First-principles data

clean (10-10) surface of ruthenium, etch step CCl4(g) → CCl (on 3 Ru) + 3 Cl (each on 2 Ru) (CCl4 breaking its C-Cl bond), surface unit cell of 0.92 nm² by r2SCAN+rVV10 (remark: not checked against measurements; its electronic state is in doubt; r2SCAN+rVV10's magnetism here may be an artefact) => reaction energy with the separated reactants as the zero of energy -8.61 eV